{"formula": "ordered Hf₁.₅Ti₁.₅Ni₂Zn", "sg": "I4/mmm", "case": "I4/mmm order with 78% unlike pairs", "xc": "PET-OMat-S (machine-learned potential)", "average volume per atom [Å³ per atom]": 15.5}
{"formula": "ordered W₀.₅Mo₀.₅VSe₄", "sg": "Cm", "case": "-2.4% biaxial strain in the (100) plane", "xc": "r2SCAN+D3(BJ)", "average volume per atom [Å³ per atom]": 19.4}
{"formula": "VAg₂PO₆", "sg": "C2/m", "case": "-1% biaxial strain in the (100) plane", "xc": "r2SCAN meta-GGA", "calculated band gap [eV]": 1.84}
{"formula": "C8H32B6CrO2", "sg": "P21/c", "case": "at 1.5 GPa", "xc": "DD-PBE0", "remark": "not the ground state; doubtful: the cells may be in different spin or electronic states, so their differences needn't come from the stated change", "magnetization M [Bohr magnetons per atom]": 0.08}
{"formula": "Mg₄Ge₃Se₅Te₂", "sg": "R3m", "case": "-2% biaxial strain in the (0001) plane", "xc": "r2SCAN meta-GGA", "hole effective mass (harmonic mean over directions) [m0]": 0.841, "strain energy per atom [meV atom⁻¹]": 7.215, "average of the two in-plane principal stresses (tension taken as positive) [GPa]": -2.547}
{"formula": "Hf2TaRu", "sg": "P4/mmm", "xc": "MACE-MPA-0 (machine-learned potential)", "remark": "without LO-TO splitting", "highest optical phonon frequency at Γ [cm-1]": 157}
{"formula": "SnGeSi", "sg": "P3̄m1", "xc": "MS2", "DOS within ~0.2 eV of E_F [states/eV per atom]": 0.190}
{"formula": "alpha-Zn₃P₂", "sg": "P4₂/nmc", "case": "at 20 GPa", "xc": "r2SCAN+rVV10", "calculated band gap [eV]": 0.49, "experiment": "Zn3P2 (tetragonal, P42/nmc) at ambient pressure: band gap = 1.5 eV (direct)"}
{"formula": "ordered Cd₀.₅Hg₀.₅Se", "sg": "P3m1", "xc": "GGA-PBEsol", "ΔE_f [eV per atom]": -0.37}
{"formula": "Ni4GaSn2Sb", "sg": "I4/mmm", "xc": "PET-OMat-S (machine-learned potential)", "average volume per atom [Å³ per atom]": 17.3}
{"formula": "ordered In₀.₅Ga₀.₂₅Al₀.₂₅As", "sg": "I4̄2m", "xc": "DFT-LDA", "remark": "doubtful: it includes the strain energy of another functional's geometry", "ΔE_f [eV per atom]": -0.29}
{"formula": "Rh₈Ge", "sg": "I4/mmm", "case": "-1.5% biaxial strain in the (110) plane", "xc": "GGA-PBEsol", "average volume per atom [Å³ per atom]": 13.4}
{"formula": "CdGePSb", "sg": "P1", "case": "P1 order with 58% unlike pairs", "xc": "PBE0", "calculated band gap [eV]": 1.13}
{"formula": "In2Al3As4Sb", "sg": "Imm2", "xc": "GGA-PBEsol", "ΔE_f [eV per atom]": -0.26}
{"formula": "VOH₃", "sg": "Aem2", "xc": "PBEsol+DMFT", "calculated band gap [eV]": 0.00}
{"formula": "BiNa₃As₆Se₁₂", "sg": "P3̄", "xc": "r2SCANh", "calculated band gap [eV]": 2.02}